Relaxed structures from a DFT study of a Si vacancy near the interface of pseudomorphic Si0.5Ge0.5 on Si(001)

They can include metastable forms and reference structures, such as a clean host or a free molecule. Learned potentials proposed many of the starting structures, and made any amorphous part.

A periodic cell (Ge120Si359, charge +2), relaxed in HSE06:
479
Lattice="12.174 12.174 0 -12.174 12.174 0 0 0 33.1968" pbc="T T T"
Si -0.583 1.821 0.675
Ge -1.831 5.473 0.669
Ge 1.832 6.669 0.718
Si -6.712 7.97 0.687
Si 5.462 7.968 0.69
Ge -3.059 9.164 0.703
Ge 9.114 9.164 0.706
Ge 0.625 10.309 0.701
Si -7.908 11.574 0.727
Si 4.266 11.573 0.73
Ge -4.267 12.771 0.691
Ge 7.907 12.772 0.695
Si -0.584 13.992 0.677
Si -9.131 15.195 0.732
Si 3.043 15.196 0.735
Si -5.502 16.44 0.67
Si 6.671 16.442 0.673
Ge -1.831 17.646 0.669
Ge 1.832 18.844 0.718
Ge 0.627 22.486 0.702
Ge 0.025 0.023 2.112
Ge -1.178 3.629 2.101
Si 2.412 4.814 2.112
Ge -6.103 6.114 2.052
Ge 6.073 6.111 2.052
Ge -2.389 7.319 2.131
Si 1.227 8.496 2.126
Si -7.282 9.767 2.096
Si 4.892 9.765 2.098
Si -3.697 10.963 2.127
Si 8.477 10.963 2.129
Ge 0.023 12.195 2.113
Si -8.523 13.382 2.111
Si 3.651 13.382 2.114
Ge -4.927 14.628 2.109
Ge 7.246 14.63 2.111
Ge -1.179 15.802 2.101
Si 2.412 16.99 2.114
Ge -2.389 19.492 2.133
Si 1.227 20.671 2.126
Si 0.626 4.258 3.522
Ge 4.228 5.475 3.499
Ge -4.278 6.733 3.527
Si -0.538 7.88 3.52
Ge -9.118 9.153 3.509
Ge 3.056 9.151 3.51
Si -5.495 10.366 3.511
Si 6.679 10.365 3.512
Ge -1.859 11.558 3.51
Ge 10.316 11.559 3.51
Si -10.31 12.791 3.515
Si 1.862 12.79 3.515
Si -6.733 13.965 3.518
Si 5.441 13.965 3.519
Ge -3.05 15.217 3.523
Ge 9.125 15.219 3.523
Si 0.625 16.432 3.522
Ge 4.227 17.65 3.5
Ge -4.278 18.905 3.528
Si -0.537 20.054 3.52
Ge 1.222 2.429 4.944
Si 0.023 6.065 4.887
Si 3.646 7.306 4.9
Si -4.892 8.567 4.895
Si 7.283 8.566 4.895
Ge -1.182 9.701 4.907
Si -9.708 11.008 4.904
Si 2.465 11.007 4.904
Si -6.096 12.173 4.899
Si 6.078 12.173 4.899
Ge 1.221 14.602 4.945
Ge -7.315 15.792 4.943
Ge 4.859 15.794 4.944
Si 0.024 18.239 4.887
Si 3.645 19.482 4.9
Ge -1.181 21.876 4.907
Ge -3.681 4.876 4.966
Ge -2.454 13.387 4.994
Ge 9.721 13.388 4.994
Ge -3.68 17.048 4.966
Ge -1.78 5.479 6.347
Ge 1.843 6.661 6.312
Ge -6.702 7.905 6.289
Ge 5.473 7.904 6.29
Ge -3.055 9.091 6.322
Ge 0.643 10.424 6.335
Si -7.909 11.6 6.277
Si 4.264 11.6 6.276
Si -4.331 12.792 6.329
Si 7.844 12.793 6.327
Ge -1.78 17.652 6.347
Ge 1.843 18.836 6.312
Ge -3.054 21.264 6.322
Ge 0.645 22.598 6.335
Si -0.599 1.817 6.376
Si 3.034 3.057 6.367
Si -0.601 13.99 6.378
Si 3.034 15.232 6.367
Si -5.491 16.392 6.355
Si 6.682 16.394 6.355
Si -1.182 3.627 7.724
Si 2.463 4.851 7.748
Ge 1.2 8.526 7.735
Ge -7.324 9.78 7.699
Ge 4.85 9.78 7.697
Ge -3.626 10.99 7.722
Ge 8.55 10.99 7.72
Ge -8.518 13.391 7.745
Ge 3.655 13.391 7.744
Si -4.916 14.589 7.717
Si 7.258 14.589 7.715
Si -1.183 15.801 7.725
Si 2.462 17.026 7.748
Ge 1.202 20.7 7.736
Si 0.008 0.043 7.787
Si -2.456 7.28 7.757
Si 0.005 12.216 7.787
Ge -6.092 18.225 7.753
Ge 6.079 18.227 7.753
Si -2.455 19.453 7.757
Si -4.254 6.695 9.122
Ge 6.699 10.371 9.147
Si -1.795 11.548 9.142
Si 10.381 11.549 9.139
Si -6.692 14.042 9.148
Si 5.482 14.042 9.145
Ge -3.047 15.189 9.076
Ge 9.127 15.189 9.074
Si -4.251 18.867 9.124
Ge 0.629 4.239 9.158
Si 4.244 5.443 9.151
Ge -0.65 7.904 9.181
Ge -9.141 9.154 9.18
Ge 3.033 9.155 9.177
Ge -5.475 10.371 9.151
Si -10.355 12.798 9.164
Si 1.817 12.798 9.16
Ge 0.629 16.414 9.158
Si 4.242 17.618 9.153
Ge -0.649 20.078 9.181
Ge -3.658 4.87 10.513
Si -9.772 11.002 10.536
Si 2.399 11.002 10.532
Ge 9.739 13.358 10.547
Si -7.342 15.817 10.537
Si 4.831 15.816 10.534
Ge -3.657 17.044 10.519
Si 1.269 2.419 10.576
Si 0.036 6.078 10.561
Ge 3.659 7.265 10.578
Ge -4.861 8.498 10.564
Ge 7.314 8.499 10.561
Si -1.263 9.753 10.555
Ge -6.065 12.24 10.577
Ge 6.109 12.24 10.573
Ge -2.438 13.357 10.551
Si 1.266 14.592 10.573
Si 0.037 18.252 10.564
Ge 3.658 19.439 10.585
Si -1.26 21.929 10.551
Ge -1.803 5.493 11.943
Ge 0.584 10.368 11.934
Ge 4.213 11.608 11.946
Ge 0.584 22.54 11.935
Ge -0.57 1.806 11.97
Si 3.054 3.054 11.964
Si 1.823 6.636 11.966
Si -6.683 7.883 11.97
Si 5.492 7.883 11.965
Si -3.053 9.184 11.962
Si 9.124 9.186 11.955
Ge -7.96 11.607 11.951
Si -4.238 12.795 12.012
Si 7.938 12.795 12.007
Ge -0.57 13.981 11.969
Si 3.052 15.226 11.958
Ge -5.507 16.395 11.955
Ge 6.667 16.395 11.95
Ge -1.798 17.665 11.95
Si 1.819 18.811 11.974
Ge 1.214 8.484 13.334
Ge -7.287 9.728 13.338
Ge 4.883 9.729 13.331
Si 3.646 13.436 13.349
Ge 1.213 20.662 13.345
Ge -1.212 3.657 13.407
Si 2.437 4.854 13.368
Ge 6.055 6.079 13.412
Ge -2.485 7.338 13.367
Si -3.615 10.983 13.358
Si 8.563 10.983 13.352
Si -0.02 12.154 13.386
Si -8.525 13.437 13.354
Si -4.84 14.6 13.379
Si 7.337 14.599 13.373
Ge -1.21 15.826 13.418
Si 2.436 17.02 13.368
Ge 6.059 18.247 13.413
Ge -2.483 19.52 13.364
Si -0.014 24.327 13.387
Ge -10.344 12.79 14.743
Ge 1.827 12.794 14.741
Si 0.64 4.275 14.761
Si 4.217 5.458 14.803
Si -4.271 6.658 14.799
Ge -0.634 7.951 14.802
Ge 3.063 9.074 14.788
Ge -5.441 10.381 14.771
Ge 6.734 10.381 14.758
Si -1.82 11.56 14.758
Si 10.357 11.556 14.756
Ge -6.691 14.008 14.779
Ge 5.483 14.007 14.768
Si -3.074 15.242 14.781
Si 9.101 15.24 14.776
Si 0.647 16.448 14.772
Si 4.214 17.625 14.797
Si -4.267 18.837 14.789
Ge -0.641 20.125 14.814
Ge 3.064 21.248 14.794
Ge 1.224 2.467 16.191
Si -3.655 4.854 16.177
Ge 0.012 6.071 16.19
Si 3.653 7.26 16.207
Ge -4.857 8.494 16.194
Ge 7.312 8.502 16.19
Si -1.234 9.789 16.188
Ge -9.729 10.949 16.201
Ge 2.433 10.947 16.192
Si -6.091 12.179 16.199
Si 6.084 12.179 16.185
Ge -2.453 13.395 16.16
Ge 9.734 13.396 16.152
Ge 1.228 14.631 16.208
Si -7.31 15.848 16.18
Si 4.87 15.838 16.18
Si -3.661 17.043 16.17
Ge 0.011 18.245 16.2
Si 3.658 19.419 16.201
Si -1.237 21.972 16.203
Si 7.89 12.777 17.548
Si -5.484 16.446 17.538
Si 6.682 16.441 17.549
Si -0.616 1.832 17.576
Si -1.85 5.461 17.561
Si 1.846 6.695 17.587
Si -6.717 7.891 17.569
Si 5.469 7.896 17.577
Si -3.019 9.146 17.573
Si 9.138 9.138 17.583
Si 0.577 10.357 17.571
Si -7.885 11.567 17.58
Si 4.287 11.568 17.558
Si -4.286 12.779 17.57
Si -0.625 14.011 17.58
Si -9.094 15.228 17.575
Si 3.098 15.234 17.589
Si -1.857 17.634 17.562
Si 1.851 18.869 17.587
Si 0.584 22.525 17.575
Si 0.003 0.009 18.926
Si -1.223 3.653 18.926
Si 2.445 4.865 18.937
Si -6.079 6.078 18.931
Si 6.083 6.083 18.931
Si -2.425 7.305 18.915
Si 1.204 8.526 18.917
Si -7.302 9.727 18.927
Si 4.851 9.757 18.939
Si -3.659 10.96 18.928
Si 8.515 10.994 18.943
Si -0.017 12.182 18.926
Si -8.509 13.394 18.929
Si 3.664 13.356 18.946
Si -4.882 14.621 18.913
Si 7.318 14.591 18.926
Si -1.237 15.83 18.936
Si 2.446 17.037 18.947
Si -2.426 19.481 18.924
Si 1.217 20.697 18.927
Si -3.047 3.057 20.285
Si 0.607 4.258 20.283
Si 4.264 5.471 20.297
Si -4.252 6.706 20.279
Si -0.606 7.907 20.286
Si 3.03 9.123 20.282
Si -5.478 10.341 20.287
Si 6.707 10.307 20.268
Si -1.838 11.578 20.289
Si 10.357 11.563 20.287
Si -10.342 12.78 20.282
Si 1.811 12.795 20.281
Si -6.693 14.005 20.289
Si 5.473 14.038 20.272
Si -3.064 15.229 20.286
Si 0.601 16.437 20.284
Si 4.275 17.639 20.287
Si -4.264 18.885 20.269
Si -0.601 20.076 20.287
Si 3.045 21.3 20.284
Si 1.2 2.426 21.636
Si -3.65 4.882 21.642
Si 0.003 6.084 21.644
Si 3.648 7.301 21.642
Si -4.858 8.525 21.647
Si -1.206 9.747 21.632
Si -9.735 10.953 21.645
Si 2.458 10.971 21.613
Si -6.086 12.173 21.641
Si -2.449 13.402 21.649
Si 9.705 13.384 21.617
Si 1.207 14.615 21.644
Si -1.213 21.906 21.64
Si 7.3 8.534 21.679
Si -7.311 15.82 21.654
Si 4.879 15.81 21.687
Si -3.664 17.059 21.651
Si 0.003 18.258 21.652
Si 3.662 19.472 21.651
Si -0.631 1.82 23.01
Si 3.027 3.038 23.005
Si -1.824 5.482 23.003
Si 1.826 6.692 23.004
Si -6.687 7.92 23.005
Si 5.47 7.896 23.007
Si -3.029 9.136 23.006
Si 0.623 10.357 23.008
Si -7.912 11.568 23.001
Si 4.246 11.564 23.018
Si -4.267 12.781 23.007
Si 7.918 12.787 23.019
Si -0.618 14.007 23.002
Si 3.025 15.23 23.007
Si -5.484 16.433 23.01
Si 6.706 16.457 23.012
Si -1.828 17.651 23.004
Si 1.83 18.872 23.005
Si -3.028 21.293 23.007
Si 0.61 22.519 23
Si 4.905 9.742 24.345
Si 8.488 10.934 24.347
Si 3.68 13.416 24.347
Si 7.268 14.61 24.35
Si -1.225 3.652 24.357
Si 2.43 4.866 24.362
Si -6.088 6.101 24.373
Si -2.429 7.308 24.362
Si 1.221 8.524 24.354
Si -7.302 9.744 24.361
Si -3.649 10.957 24.363
Si 0 12.181 24.355
Si 12.164 12.169 24.356
Si -8.528 13.39 24.359
Si -4.871 14.607 24.365
Si -1.221 15.828 24.367
Si 2.433 17.054 24.372
Si -6.088 18.252 24.373
Si -2.432 19.468 24.372
Si 1.218 20.697 24.363
Si 0.604 4.262 25.721
Si 4.255 5.472 25.723
Si -4.255 6.699 25.724
Si -0.607 7.919 25.723
Si -9.129 9.133 25.717
Si 3.039 9.148 25.706
Si -5.477 10.347 25.721
Si 6.694 10.343 25.742
Si -1.826 11.566 25.723
Si 10.336 11.578 25.711
Si -10.354 12.786 25.718
Si 1.83 12.775 25.707
Si -6.701 14 25.719
Si 5.476 14.004 25.741
Si -3.045 15.214 25.725
Si 9.133 15.2 25.713
Si 0.605 16.442 25.723
Si 4.261 17.655 25.727
Si -4.261 18.864 25.728
Si -0.607 20.087 25.724
Si 1.214 2.438 27.077
Si -3.662 4.861 27.072
Si -0.001 6.09 27.079
Si 3.656 7.31 27.064
Si -4.87 8.523 27.082
Si 7.304 8.51 27.09
Si -1.216 9.743 27.082
Si -9.743 10.96 27.072
Si 2.443 10.964 27.074
Si -6.089 12.174 27.075
Si 6.085 12.174 27.088
Si -2.432 13.391 27.084
Si 9.73 13.387 27.085
Si 1.23 14.616 27.07
Si -7.305 15.822 27.082
Si 4.869 15.835 27.091
Si -3.653 17.036 27.087
Si -0.002 18.265 27.089
Si 3.648 19.483 27.079
Si -1.234 21.913 27.073
Si -0.607 1.827 28.439
Si 3.042 3.046 28.438
Si -1.829 5.471 28.433
Si 1.827 6.707 28.433
Si -6.698 7.908 28.434
Si 5.472 7.905 28.437
Si -3.047 9.133 28.442
Si 9.125 9.132 28.447
Si 0.613 10.354 28.434
Si -7.917 11.567 28.433
Si 4.259 11.567 28.444
Si -4.266 12.781 28.437
Si 7.907 12.782 28.448
Si -0.597 13.997 28.433
Si 3.044 15.222 28.444
Si -5.48 16.427 28.444
Si 6.698 16.431 28.448
Si -1.828 17.65 28.444
Si 1.826 18.877 28.443
Si 0.603 22.533 28.426
Si -1.217 3.65 29.799
Si 2.442 4.878 29.792
Si 6.078 6.079 29.798
Si -2.447 7.299 29.792
Si 1.22 8.533 29.794
Si -7.308 9.736 29.784
Si 4.867 9.733 29.789
Si -3.656 10.962 29.8
Si 8.517 10.959 29.807
Si -12.165 12.178 29.797
Si 0.016 12.179 29.798
Si -8.525 13.392 29.794
Si 3.65 13.394 29.801
Si -4.875 14.6 29.805
Si 7.298 14.603 29.811
Si -1.208 15.822 29.797
Si 2.438 17.052 29.801
Si 6.079 18.259 29.798
Si -2.444 19.474 29.801
Si 1.211 20.71 29.792
Si 0.621 4.257 31.15
Si -0.614 7.916 31.138
Si -5.492 10.349 31.149
Si -1.818 11.573 31.145
Si 10.355 11.574 31.15
Si -0.614 20.094 31.145
Si 4.258 5.479 31.17
Si -4.276 6.696 31.157
Si -9.128 9.137 31.151
Si 3.048 9.133 31.158
Si 6.682 10.348 31.154
Si -10.338 12.78 31.167
Si 1.838 12.78 31.173
Si -6.71 14.001 31.164
Si 5.464 14.003 31.17
Si -3.04 15.207 31.152
Si 9.132 15.211 31.158
Si 0.621 16.428 31.157
Si 4.26 17.654 31.171
Si -4.277 18.869 31.158
Si 1.237 2.437 32.526
Si -3.69 4.855 32.502
Si 0.006 6.091 32.481
Si 3.668 7.318 32.52
Si -4.897 8.525 32.508
Si 7.277 8.522 32.512
Si -1.22 9.745 32.491
Si -9.701 10.959 32.526
Si 2.474 10.957 32.529
Si -6.12 12.164 32.511
Si 6.054 12.164 32.515
Si -2.405 13.394 32.516
Si 9.767 13.396 32.518
Si 1.238 14.609 32.532
Si -7.33 15.82 32.535
Si 4.844 15.823 32.539
Si -3.687 17.026 32.499
Si 0.006 18.266 32.484
Si 3.666 19.496 32.517
Si -1.22 21.921 32.497

A periodic cell (Ge120Si359, charge +1, net moment 1 μB), relaxed in HSE06:
479
Lattice="12.174 12.174 0 -12.174 12.174 0 0 0 33.1968" pbc="T T T"
Si -0.582 1.818 0.673
Ge -1.828 5.471 0.665
Ge 1.835 6.667 0.715
Si -6.71 7.966 0.684
Si 5.466 7.964 0.686
Ge -3.057 9.161 0.698
Ge 9.116 9.16 0.703
Ge 0.629 10.307 0.698
Si -7.905 11.571 0.725
Si 4.269 11.57 0.727
Ge -4.263 12.768 0.687
Ge 7.908 12.769 0.691
Si -0.58 13.989 0.673
Si -9.128 15.193 0.73
Si 3.046 15.192 0.732
Si -5.495 16.435 0.664
Si 6.673 16.439 0.67
Ge -1.827 17.642 0.665
Ge 1.835 18.839 0.714
Ge 0.628 22.482 0.701
Ge 6.077 6.107 2.047
Ge -1.178 3.628 2.099
Si 2.413 4.812 2.11
Ge -6.102 6.111 2.05
Ge -2.387 7.317 2.129
Si 1.229 8.494 2.123
Si -7.281 9.763 2.094
Si 4.894 9.762 2.095
Si -3.695 10.96 2.124
Si 8.478 10.961 2.127
Ge -12.149 12.194 2.111
Ge 0.026 12.192 2.111
Si -8.522 13.379 2.11
Si 3.653 13.379 2.112
Ge -4.925 14.625 2.106
Ge 7.247 14.627 2.109
Ge -1.176 15.799 2.098
Si 2.414 16.986 2.111
Ge -2.387 19.488 2.129
Si 1.229 20.667 2.124
Si 0.626 4.258 3.52
Ge 4.23 5.473 3.497
Ge -4.278 6.732 3.526
Si -0.537 7.879 3.519
Ge -9.117 9.151 3.508
Ge 3.057 9.15 3.508
Si -5.494 10.365 3.51
Si 6.679 10.364 3.511
Ge -1.858 11.556 3.509
Ge 10.316 11.558 3.509
Si -10.31 12.79 3.515
Si 1.863 12.789 3.515
Si -6.732 13.964 3.517
Si 5.441 13.965 3.519
Ge -3.048 15.216 3.521
Ge 9.124 15.219 3.523
Si 0.626 16.432 3.521
Ge 4.228 17.649 3.5
Ge -4.277 18.904 3.526
Si -0.536 20.052 3.519
Ge 1.221 2.428 4.944
Si 0.023 6.065 4.887
Si 3.646 7.305 4.899
Si -4.892 8.567 4.896
Si 7.282 8.565 4.894
Ge -1.182 9.7 4.907
Si -9.709 11.007 4.905
Si 2.466 11.006 4.905
Si -6.097 12.173 4.899
Si 6.077 12.172 4.899
Ge 1.221 14.602 4.945
Ge -7.315 15.792 4.943
Ge 4.858 15.793 4.945
Si 0.023 18.239 4.888
Si 3.644 19.481 4.901
Ge -1.182 21.875 4.906
Ge -3.682 4.876 4.968
Ge -2.453 13.387 4.994
Ge 9.72 13.388 4.994
Ge -3.68 17.048 4.966
Ge -1.781 5.48 6.349
Ge 1.842 6.661 6.313
Ge -6.704 7.907 6.292
Ge 5.471 7.905 6.29
Ge -3.056 9.092 6.323
Ge 0.643 10.424 6.336
Si -7.911 11.602 6.278
Si 4.263 11.601 6.277
Si -4.332 12.794 6.329
Si 7.842 12.794 6.329
Ge -1.782 17.654 6.349
Ge 1.841 18.837 6.314
Ge -3.056 21.266 6.322
Ge 0.643 22.6 6.336
Si -0.601 1.818 6.378
Si 3.033 3.058 6.368
Si -0.602 13.992 6.378
Si 3.032 15.233 6.369
Si -5.492 16.394 6.356
Si 6.679 16.396 6.358
Si -1.185 3.628 7.727
Ge 1.199 8.526 7.738
Ge -7.328 9.783 7.701
Ge 4.848 9.781 7.7
Ge -3.627 10.992 7.723
Ge 8.546 10.991 7.722
Ge -8.521 13.393 7.749
Ge 3.654 13.392 7.747
Si -4.917 14.591 7.719
Si 7.256 14.591 7.718
Si -1.185 15.803 7.728
Ge 1.197 20.702 7.739
Si 0.004 0.045 7.789
Si 2.461 4.852 7.75
Si -2.459 7.281 7.76
Si 0.005 12.218 7.787
Si 2.459 17.028 7.751
Ge -6.095 18.227 7.755
Ge 6.074 18.229 7.758
Si -2.459 19.455 7.759
Si -4.258 6.697 9.126
Si -1.796 11.553 9.142
Si 10.376 11.552 9.142
Si 5.479 14.046 9.15
Ge -3.05 15.194 9.08
Ge 9.124 15.191 9.078
Si -4.256 18.872 9.126
Ge 0.626 4.241 9.162
Si 4.242 5.446 9.155
Ge -0.652 7.906 9.185
Ge -9.146 9.159 9.183
Ge 3.031 9.157 9.181
Ge -5.479 10.375 9.152
Ge 6.695 10.375 9.152
Si -10.36 12.801 9.167
Si 1.815 12.801 9.164
Si -6.694 14.046 9.15
Ge 0.625 16.418 9.163
Si 4.235 17.623 9.16
Ge -0.654 20.082 9.185
Ge -3.664 4.873 10.518
Si -9.78 11.005 10.542
Si 2.397 11.006 10.537
Si -7.345 15.821 10.542
Si 4.827 15.82 10.54
Ge -3.663 17.05 10.523
Si 1.263 2.421 10.582
Si 0.032 6.079 10.568
Ge 3.657 7.268 10.584
Ge -4.867 8.503 10.566
Ge 7.309 8.503 10.567
Si -1.264 9.76 10.555
Ge -6.07 12.244 10.579
Ge 6.104 12.244 10.579
Ge -2.44 13.361 10.553
Ge 9.732 13.359 10.553
Si 1.263 14.595 10.577
Si 0.029 18.257 10.569
Ge 3.646 19.446 10.592
Si -1.268 21.933 10.557
Ge -1.808 5.493 11.95
Ge 0.581 10.372 11.939
Ge 0.574 22.545 11.943
Ge -0.578 1.807 11.976
Si 3.05 3.059 11.968
Si 1.819 6.64 11.973
Si -6.689 7.889 11.972
Si 5.487 7.89 11.974
Si -3.055 9.194 11.958
Si 9.117 9.193 11.964
Ge -7.966 11.612 11.954
Ge 4.209 11.613 11.955
Si -4.242 12.802 12.013
Si 7.931 12.799 12.015
Ge -0.574 13.986 11.975
Si 3.046 15.231 11.965
Ge -5.512 16.404 11.963
Ge 6.662 16.399 11.958
Ge -1.808 17.675 11.956
Si 1.804 18.822 11.985
Ge 1.215 8.491 13.342
Ge -7.297 9.734 13.342
Ge 4.882 9.736 13.343
Ge -1.224 3.653 13.416
Si 2.433 4.858 13.375
Ge 6.051 6.088 13.424
Ge -2.486 7.35 13.361
Si -3.619 10.989 13.358
Si 8.553 10.988 13.364
Si -0.02 12.159 13.392
Si 12.146 12.155 13.399
Si -8.532 13.441 13.359
Si 3.641 13.442 13.358
Si -4.844 14.605 13.383
Si 7.328 14.601 13.382
Ge -1.218 15.834 13.417
Si 2.427 17.03 13.37
Ge 6.052 18.256 13.414
Ge -2.494 19.527 13.376
Ge 1.189 20.671 13.364
Ge -10.353 12.794 14.748
Si 0.632 4.275 14.762
Si 4.21 5.468 14.814
Si -4.27 6.674 14.789
Ge -0.637 7.955 14.803
Ge 3.061 9.084 14.8
Ge -5.447 10.389 14.77
Ge 6.727 10.389 14.779
Si -1.824 11.566 14.759
Si 10.341 11.563 14.774
Ge 1.823 12.8 14.752
Ge -6.697 14.014 14.782
Ge 5.476 14.011 14.782
Si -3.079 15.247 14.786
Si 9.089 15.239 14.791
Si 0.633 16.46 14.771
Si 4.207 17.633 14.798
Si -4.275 18.851 14.808
Ge -0.67 20.146 14.844
Ge 3.053 21.255 14.797
Ge 1.213 2.469 16.197
Si -3.661 4.876 16.164
Ge 0.006 6.072 16.188
Si 3.655 7.271 16.222
Ge -4.862 8.504 16.191
Ge 7.302 8.512 16.216
Si -1.237 9.795 16.187
Ge -9.744 10.953 16.207
Ge 2.439 10.957 16.209
Si -6.097 12.185 16.201
Si 6.074 12.185 16.207
Ge -2.454 13.4 16.165
Ge 9.706 13.391 16.179
Ge 1.221 14.65 16.204
Si -7.316 15.853 16.184
Si 4.862 15.853 16.18
Si -3.666 17.048 16.175
Ge -0.001 18.255 16.204
Si 3.649 19.428 16.201
Si -1.288 21.988 16.248
Si -5.489 16.451 17.543
Si 6.686 16.466 17.532
Si -0.63 1.835 17.581
Si -1.857 5.466 17.557
Si 1.84 6.693 17.583
Si -6.723 7.903 17.565
Si 5.458 7.917 17.607
Si -3.022 9.15 17.571
Si 0.573 10.36 17.572
Si -7.895 11.573 17.58
Si 4.285 11.576 17.593
Si -4.29 12.782 17.57
Si 7.864 12.783 17.596
Si -0.623 14.017 17.583
Si -9.102 15.23 17.576
Si 3.087 15.238 17.585
Si -1.866 17.646 17.571
Si 1.842 18.876 17.589
Si 0.565 22.532 17.581
Si 9.076 9.189 17.662
Si -1.23 3.66 18.927
Si 2.442 4.868 18.938
Si -6.087 6.094 18.921
Si 6.08 6.086 18.936
Si -2.432 7.307 18.913
Si 1.189 8.518 18.91
Si -7.307 9.736 18.925
Si -3.657 10.964 18.928
Si -0.004 12.188 18.93
Si 12.149 12.183 18.934
Si -8.521 13.395 18.931
Si 3.681 13.398 18.947
Si -4.885 14.622 18.915
Si 7.289 14.639 18.909
Si -1.239 15.836 18.938
Si 2.444 17.048 18.941
Si -2.445 19.492 18.934
Si 1.206 20.705 18.929
Si 4.85 9.765 18.981
Si 8.377 11.016 19.071
Si -3.063 3.069 20.273
Si 0.603 4.263 20.28
Si 4.262 5.469 20.299
Si -4.26 6.71 20.273
Si -0.614 7.905 20.283
Si -9.138 9.143 20.282
Si 3.008 9.111 20.27
Si -5.478 10.343 20.284
Si -1.829 11.579 20.286
Si 10.32 11.557 20.293
Si -10.36 12.783 20.282
Si 1.839 12.786 20.277
Si -6.698 14.002 20.289
Si 5.499 14.043 20.291
Si -3.064 15.227 20.289
Si 0.606 16.434 20.282
Si 4.268 17.669 20.285
Si -4.274 18.89 20.286
Si -0.61 20.077 20.29
Si 6.514 10.447 20.536
Si 1.205 2.434 21.635
Si -3.649 4.889 21.639
Si 0.003 6.086 21.644
Si 3.65 7.299 21.643
Si -4.855 8.528 21.645
Si -1.192 9.749 21.631
Si -9.742 10.963 21.645
Si 2.495 10.958 21.611
Si -6.085 12.172 21.64
Si -2.441 13.4 21.646
Si 9.729 13.404 21.606
Si 1.223 14.607 21.635
Si 4.876 15.843 21.643
Si 0.004 18.255 21.648
Si 3.657 19.493 21.642
Si -1.223 21.906 21.645
Si 7.271 8.531 21.68
Si -7.309 15.818 21.654
Si -3.665 17.058 21.651
Si 4.495 11.473 22.787
Si -0.615 1.826 23.016
Si 3.032 3.036 23.006
Si -1.823 5.484 22.999
Si 1.829 6.688 23.002
Si -6.687 7.922 22.999
Si 5.477 7.857 23.026
Si -3.019 9.135 22.998
Si 0.652 10.354 22.991
Si -7.912 11.566 22.999
Si -4.259 12.773 23.003
Si -0.603 13.999 22.994
Si 3.062 15.2 22.983
Si -5.478 16.416 23.011
Si 6.697 16.463 22.992
Si -1.824 17.644 23.002
Si 1.838 18.858 22.998
Si -3.041 21.276 23.001
Si 0.608 22.511 22.999
Si 8.046 12.824 23.111
Si 3.775 13.319 24.214
Si 1.227 8.521 24.35
Si 4.901 9.723 24.319
Si 0.023 12.171 24.343
Si -1.217 3.658 24.358
Si 2.434 4.863 24.361
Si -6.084 6.1 24.365
Si -2.424 7.308 24.36
Si -7.298 9.743 24.358
Si 8.504 10.909 24.366
Si -3.637 10.952 24.359
Si -8.523 13.387 24.359
Si -4.863 14.594 24.364
Si 7.274 14.637 24.358
Si -1.211 15.819 24.359
Si 2.449 17.025 24.354
Si -6.085 18.222 24.382
Si -2.43 19.46 24.37
Si 1.223 20.684 24.358
Si -0.004 24.337 24.355
Si 1.907 12.753 25.631
Si -3.026 3.032 25.718
Si 0.611 4.261 25.723
Si 4.258 5.458 25.729
Si -4.252 6.698 25.718
Si -0.599 7.916 25.717
Si -9.125 9.127 25.712
Si 3.057 9.136 25.692
Si -5.468 10.344 25.716
Si 6.684 10.325 25.731
Si -1.806 11.562 25.713
Si 10.352 11.57 25.721
Si -10.348 12.781 25.717
Si -6.694 13.993 25.718
Si 5.474 13.978 25.706
Si -3.035 15.206 25.719
Si 0.621 16.428 25.71
Si 4.266 17.646 25.715
Si -4.256 18.851 25.727
Si -0.602 20.076 25.72
Si 2.454 10.957 27.049
Si 1.268 14.584 27.022
Si 1.218 2.433 27.076
Si -3.656 4.864 27.073
Si 0.004 6.09 27.078
Si 3.66 7.304 27.059
Si -4.865 8.52 27.078
Si 7.309 8.502 27.084
Si -1.21 9.739 27.077
Si -9.737 10.952 27.069
Si -6.081 12.167 27.073
Si 6.092 12.163 27.074
Si -2.419 13.382 27.076
Si 9.735 13.383 27.085
Si -7.302 15.81 27.085
Si 4.873 15.814 27.065
Si -3.645 17.026 27.084
Si 0.009 18.25 27.08
Si 3.653 19.473 27.071
Si -1.223 21.9 27.077
Si -0.602 1.823 28.439
Si -1.822 5.47 28.433
Si 1.835 6.702 28.43
Si -6.694 7.901 28.427
Si 5.477 7.898 28.432
Si -3.04 9.131 28.437
Si 0.626 10.353 28.418
Si -7.91 11.56 28.43
Si 4.264 11.56 28.43
Si -4.255 12.776 28.431
Si 7.908 12.773 28.441
Si -0.567 13.984 28.403
Si -9.129 15.211 28.44
Si 3.052 15.21 28.426
Si -5.474 16.42 28.442
Si 6.698 16.417 28.432
Si -1.817 17.639 28.438
Si 1.832 18.869 28.437
Si -3.045 21.296 28.443
Si 0.612 22.526 28.427
Si -1.213 3.647 29.797
Si 2.445 4.873 29.79
Si -2.442 7.297 29.79
Si 1.227 8.532 29.785
Si -7.304 9.728 29.78
Si 4.872 9.728 29.781
Si -3.65 10.957 29.797
Si 8.522 10.952 29.801
Si -12.161 12.172 29.796
Si 0.025 12.173 29.786
Si -8.521 13.383 29.794
Si 3.656 13.386 29.789
Si -4.867 14.592 29.801
Si 7.302 14.596 29.803
Si -1.189 15.806 29.779
Si 2.446 17.04 29.789
Si -6.091 18.246 29.794
Si 6.082 18.247 29.787
Si -2.437 19.464 29.796
Si 1.218 20.7 29.79
Si 0.625 4.253 31.148
Si -4.274 6.689 31.15
Si -0.607 7.915 31.132
Si -9.123 9.131 31.149
Si -5.487 10.344 31.145
Si 6.686 10.342 31.149
Si -1.809 11.57 31.137
Si 10.358 11.569 31.146
Si -3.025 15.2 31.14
Si 0.628 16.42 31.149
Si -0.61 20.087 31.142
Si 4.263 5.474 31.167
Si 3.054 9.13 31.152
Si -10.334 12.775 31.168
Si 1.844 12.775 31.164
Si -6.704 13.995 31.161
Si 5.467 13.997 31.163
Si 9.134 15.207 31.153
Si 4.264 17.646 31.163
Si -4.271 18.862 31.153
Si 1.24 2.433 32.525
Si -3.688 4.851 32.498
Si 0.009 6.09 32.477
Si 3.672 7.315 32.516
Si -4.895 8.518 32.504
Si 7.281 8.517 32.507
Si -1.215 9.743 32.486
Si -9.698 10.953 32.525
Si 2.478 10.954 32.524
Si -6.116 12.158 32.509
Si 6.057 12.159 32.51
Si -2.399 13.389 32.51
Si 9.77 13.391 32.515
Si 1.243 14.603 32.527
Si -7.325 15.815 32.532
Si 4.847 15.817 32.534
Si -3.679 17.018 32.49
Si 0.011 18.258 32.478
Si 3.67 19.488 32.513
Si -1.216 21.915 32.493
